{"compound": "reaction MoO2(acac)2* → MoO2(CH3C(O)CC(CH3)O)(acac)* + H* on Mo(110) precovered with 24.0 B per nm²", "system": "1.75 nm² cell, acac: acetylacetonate", "method": "harmonic transition-state theory on RPBE//rev-vdW-DF2", "remark": "a ligand has nearly left the adsorbed molecule; the barrier may be too high, as the path starts above the reactants' lowest state; the search may have missed a lower arrangement of the layer; may be too fast, as any rise to the separated fragments isn't counted", "base-10 logarithm of the forward reaction rate constant in s⁻¹ at 200 °C": -6.8, "base-10 logarithm of the forward reaction rate constant in s⁻¹ at 300 °C": -3.3, "base-10 logarithm of the forward reaction rate constant in s⁻¹ at 400 °C": -0.9}
{"compound": "N2O* dissociation into NO* + N* on the Rh(111) surface at an acac coverage of 1.9 nm⁻²", "system": "1.57 nm² cell, acac: acetylacetonate", "method": "harmonic transition-state theory on rev-vdW-DF2", "remark": "this method missed its lab check on clean surfaces' barriers", "base-10 logarithm of the forward reaction rate constant in s⁻¹ at 200 °C": 10.1, "base-10 logarithm of the forward reaction rate constant in s⁻¹ at 300 °C": 10.5, "base-10 logarithm of the forward reaction rate constant in s⁻¹ at 400 °C": 10.8, "log10 of the reverse rate constant in s⁻¹ at 300 °C, per site at unit coverages": -6.1, "base-10 logarithm of the reaction probability per incident gas molecule at 300 °C, if not blocked by the layer": -0.5}
{"compound": "CH3CH2OH* → CH2CH2OH* + H* on EtCp-precovered Ir(111) (1.9 EtCp/nm²)", "system": "1.61 nm² cell", "method": "harmonic transition-state theory on optB88-vdW//rev-vdW-DF2", "remark": "the same calculation in rev-vdW-DF2 missed its lab check on clean surfaces' barriers", "base-10 logarithm of the forward reaction rate constant in s⁻¹ at 200 °C": 1.4, "base-10 logarithm of the forward reaction rate constant in s⁻¹ at 300 °C": 3.1, "base-10 logarithm of the forward reaction rate constant in s⁻¹ at 400 °C": 4.2, "log10 of the reverse rate constant in s⁻¹ at 300 °C, per site at unit coverages": 5.5}
{"compound": "Ni(CH2CHCH)* → Ni* + CH2CHCH* step on aluminum-terminated NiAl(100)", "method": "harmonic transition-state theory on RPBE//rev-vdW-DF2", "base-10 logarithm of the forward reaction rate constant in s⁻¹ at 200 °C": 8.0, "base-10 logarithm of the forward reaction rate constant in s⁻¹ at 300 °C": 8.9, "base-10 logarithm of the forward reaction rate constant in s⁻¹ at 400 °C": 9.5, "log10 of the reverse rate constant in s⁻¹ at 300 °C, per site at unit coverages": 8.7}
{"compound": "the reaction Ru(CH2CHCHCH2)(PhEt)* → Ru(CH2CHCCH2)(PhEt)* + H* on Ru(10-15) precovered with 5.9 O per nm²", "system": "1.69 nm² cell, PhEt: ethylbenzene", "method": "harmonic transition-state theory on optB88-vdW//rev-vdW-DF2", "remark": "the same calculation in rev-vdW-DF2 missed its lab check on clean surfaces' barriers; the layer rearranges into a higher form than its reference, and a lower one may exist; the search may have missed a lower arrangement of the layer; may be too fast, as any rise to the separated fragments isn't counted", "base-10 logarithm of the forward reaction rate constant in s⁻¹ at 200 °C": 4.9, "base-10 logarithm of the forward reaction rate constant in s⁻¹ at 300 °C": 6.3, "base-10 logarithm of the forward reaction rate constant in s⁻¹ at 400 °C": 7.3, "base-10 logarithm of the reaction probability per incident gas molecule at 300 °C, if not blocked by the layer": 0.0}
{"compound": "reaction Ru(chd)(CO)3* → Ru(CO)3* + chd* on Al-terminated RuAl(100) precovered with 1.2 chd per nm²", "system": "1.61 nm² cell, chd: 1,3-cyclohexadiene", "method": "harmonic transition-state theory on optB88-vdW//rev-vdW-DF2", "remark": "the same calculation in rev-vdW-DF2 missed its lab check on clean surfaces' barriers; a lower path may have been missed; DFT didn't follow the whole path; may be too fast, as any rise to the separated fragments isn't counted", "base-10 logarithm of the forward reaction rate constant in s⁻¹ at 200 °C": 7.5, "base-10 logarithm of the forward reaction rate constant in s⁻¹ at 300 °C": 8.6, "base-10 logarithm of the forward reaction rate constant in s⁻¹ at 400 °C": 9.3}
{"compound": "NH3_ads + I_ads → NH2_ads + HI_ads on the Al-terminated D023-ZrAl3(110) surface", "method": "harmonic transition-state theory on rev-vdW-DF2", "remark": "this method missed its lab check on barriers", "log10 of the forward reaction rate per site in s⁻¹ at unit coverages and 200 °C": -6.6, "log10 of the forward reaction rate per site in s⁻¹ at unit coverages and 300 °C": -3.4, "log10 of the forward reaction rate per site in s⁻¹ at unit coverages and 400 °C": -1.1, "log10 of the reverse rate constant in s⁻¹ at 300 °C, per site at unit coverages": 4.6}
{"compound": "CH3CO* → CH3C* + O* on Al/Cu-terminated η2-CuAl(001) (axes b < c < a)", "method": "harmonic transition-state theory on r²SCAN+rVV10//rev-vdW-DF2", "remark": "the same calculation in rev-vdW-DF2 missed its lab check on barriers", "base-10 logarithm of the forward reaction rate constant in s⁻¹ at 200 °C": 3.4, "base-10 logarithm of the forward reaction rate constant in s⁻¹ at 300 °C": 4.9, "base-10 logarithm of the forward reaction rate constant in s⁻¹ at 400 °C": 6.0, "log10 of the reverse rate constant in s⁻¹ at 300 °C, per site at unit coverages": 1.6}